Simulation summary

Crystal  Space group  Theory  Result
AlSc$_2$Na$_3$Se$_6$  C2/m, no. 12  r2SCAN meta-GGA  mean Bader basin volume (Na) 9.5 Å³; mean Bader basin volume (Sc) 10.8 Å³; mean Bader basin volume (Al) 5.9 Å³; mean Bader basin volume (Se) 35.5 Å³
Ni$_{21}$W$_2$B$_6$  Fm-3m, no. 225  r2SCAN meta-GGA  mean Bader basin volume (W) 14.2 Å³; mean Bader basin volume (Ni) 10.0 Å³; mean Bader basin volume (B) 7.0 Å³
ScHfZrAl  Pmmm  r2SCAN meta-GGA  mean Bader basin volume (Sc) 12.7 Å³; mean Bader basin volume (Hf) 23.3 Å³; mean Bader basin volume (Zr) 21.1 Å³; mean Bader basin volume (Al) 25.6 Å³
MgTeO4  Pnc2  r2SCAN meta-GGA  mean Bader basin volume (Mg) 4.7 Å³; mean Bader basin volume (Te) 8.6 Å³; mean Bader basin volume (O) 13.1 Å³
AlV$_4$MgC$_2$  P-6m2, no. 187  r2SCAN meta-GGA  mean Bader basin volume (Mg) 7.0 Å³; mean Bader basin volume (V) 13.3 Å³; mean Bader basin volume (Al) 17.2 Å³; mean Bader basin volume (C) 10.8 Å³
Ac$_5$RbSe$_8$  I-4, no. 82  r²SCAN+rVV10  mean Bader basin volume (Rb) 23.8 Å³; mean Bader basin volume (Ac) 25.1 Å³; mean Bader basin volume (Se) 33.6 Å³
Tc$_3$LaO$_{12}$  R3c, no. 161  r2SCAN meta-GGA  mean Bader basin volume (La) 17.6 Å³; mean Bader basin volume (Tc) 11.4 Å³; mean Bader basin volume (O) 18.3 Å³
BaMo3Se3  P63/m  r2SCAN meta-GGA  mean Bader basin volume (Ba) 26.6 Å³; mean Bader basin volume (Mo) 14.9 Å³; mean Bader basin volume (Se) 29.2 Å³
GaCuMg$_6$  I4/mmm, no. 139  r2SCAN meta-GGA  mean Bader basin volume (Mg) 15.3 Å³; mean Bader basin volume (Cu) 30.3 Å³; mean Bader basin volume (Ga) 35.3 Å³
GaZnNiLi  F-43m, no. 216  r2SCAN meta-GGA  mean Bader basin volume (Li) 3.0 Å³; mean Bader basin volume (Ni) 15.0 Å³; mean Bader basin volume (Zn) 14.6 Å³; mean Bader basin volume (Ga) 16.6 Å³
V3Ni6Ga  P21/m  r2SCAN meta-GGA  mean Bader basin volume (V) 9.9 Å³; mean Bader basin volume (Ni) 12.2 Å³; mean Bader basin volume (Ga) 11.6 Å³
Ir$_3$TiMg$_2$  Cmmm, no. 65  r2SCAN meta-GGA  mean Bader basin volume (Mg) 4.8 Å³; mean Bader basin volume (Ti) 8.5 Å³; mean Bader basin volume (Ir) 23.3 Å³
Li2PbTeO6  Pnn2  r2SCAN meta-GGA  mean Bader basin volume (Li) 3.2 Å³; mean Bader basin volume (Pb) 13.8 Å³; mean Bader basin volume (Te) 8.6 Å³; mean Bader basin volume (O) 14.5 Å³
As  P-3m1  r²SCAN+rVV10  mean Bader basin volume (As) 25.3 Å³
RhMgBi$_2$O$_6$  P2$_1$/c, no. 14  r2SCAN meta-GGA  mean Bader basin volume (Bi) 16.7 Å³; mean Bader basin volume (Mg) 4.6 Å³; mean Bader basin volume (Rh) 10.8 Å³; mean Bader basin volume (O) 12.2 Å³
NiRbCsCl$_4$  P2$_1$/m, no. 11  r²SCAN+U+rVV10  mean Bader basin volume (Cs) 38.4 Å³; mean Bader basin volume (Rb) 26.6 Å³; mean Bader basin volume (Ni) 12.5 Å³; mean Bader basin volume (Cl) 33.5 Å³
ScSrLiS$_3$  P2$_1$/m, no. 11  r2SCAN meta-GGA  mean Bader basin volume (Li) 3.1 Å³; mean Bader basin volume (Sr) 19.0 Å³; mean Bader basin volume (Sc) 10.3 Å³; mean Bader basin volume (S) 31.6 Å³
lanthanum oxybromide  P4/nmm, no. 129  r2SCAN meta-GGA  mean Bader basin volume (La) 19.6 Å³; mean Bader basin volume (O) 13.1 Å³; mean Bader basin volume (Br) 32.9 Å³
GeV$_4$S$_8$  I-4m2, no. 119  r2SCAN meta-GGA  mean Bader basin volume (Ge) 14.0 Å³; mean Bader basin volume (V) 9.4 Å³; mean Bader basin volume (S) 22.9 Å³
La2Co2Ga2N  C2/m  r2SCAN meta-GGA  mean Bader basin volume (La) 22.1 Å³; mean Bader basin volume (Co) 15.1 Å³; mean Bader basin volume (Ga) 21.3 Å³; mean Bader basin volume (N) 12.5 Å³
ZnCuBa$_2$O$_4$  P4/mmm, no. 123  r²SCAN+U  mean Bader basin volume (Ba) 24.3 Å³; mean Bader basin volume (Cu) 10.1 Å³; mean Bader basin volume (Zn) 22.6 Å³; mean Bader basin volume (O) 14.7 Å³
ordered Tl$_2$Te$_{0.5}$Se$_{2.5}$  I4/m, no. 87  r²SCAN+rVV10  mean Bader basin volume (Tl) 25.9 Å³; mean Bader basin volume (Te) 25.2 Å³; mean Bader basin volume (Se) 28.8 Å³
RbLiOs2O8  C2/m  r2SCAN meta-GGA  mean Bader basin volume (Rb) 26.1 Å³; mean Bader basin volume (Li) 3.1 Å³; mean Bader basin volume (Os) 13.5 Å³; mean Bader basin volume (O) 17.4 Å³
PuZnKS$_3$  Cmcm, no. 63  r²SCAN+rVV10  mean Bader basin volume (K) 21.3 Å³; mean Bader basin volume (Zn) 12.9 Å³; mean Bader basin volume (Pu) 20.2 Å³; mean Bader basin volume (S) 31.8 Å³
MnCo$_3$Te$_4$  P-43m, no. 215  r2SCAN meta-GGA  mean Bader basin volume (Co) 15.7 Å³; mean Bader basin volume (Mn) 13.7 Å³; mean Bader basin volume (Te) 37.2 Å³
uranium aluminum carbide (UAl₃C₃)  P6₃/mmc  r2SCAN meta-GGA  mean Bader basin volume (U) 18.3 Å³; mean Bader basin volume (Al) 4.4 Å³; mean Bader basin volume (C) 18.7 Å³
Li3Cu2O4  C2/m  r2SCAN meta-GGA  mean Bader basin volume (Li) 3.0 Å³; mean Bader basin volume (Cu) 10.9 Å³; mean Bader basin volume (O) 14.1 Å³
MnTiSe3  P21/m  r²SCAN+rVV10  mean Bader basin volume (Mn) 11.9 Å³; mean Bader basin volume (Ti) 10.1 Å³; mean Bader basin volume (Se) 29.0 Å³
PdMgLa  P-62m, no. 189  r2SCAN meta-GGA  mean Bader basin volume (La) 24.7 Å³; mean Bader basin volume (Mg) 9.7 Å³; mean Bader basin volume (Pd) 37.7 Å³
KLi4NbO5  P-1  r2SCAN meta-GGA  mean Bader basin volume (K) 18.7 Å³; mean Bader basin volume (Li) 2.9 Å³; mean Bader basin volume (Nb) 9.3 Å³; mean Bader basin volume (O) 15.9 Å³
ordered Cu$_3$Ta$_{0.6}$Nb$_{0.4}$S$_4$  P-42m, no. 111  r2SCAN meta-GGA  mean Bader basin volume (Cu) 14.2 Å³; mean Bader basin volume (Ta) 12.9 Å³; mean Bader basin volume (Nb) 12.7 Å³; mean Bader basin volume (S) 27.5 Å³
Hf4ZnGa3  Pmm2  r2SCAN meta-GGA  mean Bader basin volume (Hf) 16.2 Å³; mean Bader basin volume (Zn) 19.7 Å³; mean Bader basin volume (Ga) 21.0 Å³